{"formula": "PtPdNi₂Si₄", "sg": "#6", "case": "-1% isotropic strain within the (100) plane", "xc": "PBE", "calculated band gap [eV]": 0.00}